Simulation summary

PtCrO2 [R-3m]; r²SCAN+U; net moment 0.00 μB/atom
Al$_2$Mn$_2$O$_7$ [P$\bar{1}$, No. 2]; r²SCAN; density 4.63 g/cm³; energy above competing phases 22 meV/atom; cohesive energy 5.63 eV/atom
Mo$_6$SnS$_8$ Chevrel phase; the RPA on formation and cohesion (on r²SCAN's orbitals) (remark: from white Sn); formation energy by the RPA -0.71 eV per atom
(001)-oriented dihafnium silicide surface [Fddd, No. 70]; r²SCAN; surface energy 2.58 J/m2
Ta2ON2 [Pca21]; r²SCAN; volume 11.3 Å³/atom
GaVTi [P6$_3$/mmc, No. 194]; PBEsol; net moment 0.00 μB/atom
praseodymium trihydride [C2/m, No. 12]; r²SCAN; shear modulus 53 GPa; Young's modulus 130 GPa
Zn$_3$CaS$_4$ [Cmc2$_1$, No. 36], treated as non-magnetic; r²SCAN; energy of formation -1.32 eV/atom
WB$_6$ [P$\bar{1}$, No. 2]; r²SCAN; net moment 0.00 μB/atom
GaCr2TiN2 [P63/mmc]; r²SCAN; bulk modulus 186 GPa
HfMnCu$_2$S$_4$ [Pc, No. 7]; r²SCAN+rVV10; calculated band gap 1.17 eV
SiAs$_4$Te$_7$ [P$\bar{3}$m1, No. 164]; diffusion Monte Carlo on cohesion (with LDA's fixed nodes); cohesive energy by diffusion Monte Carlo 2.74 eV per atom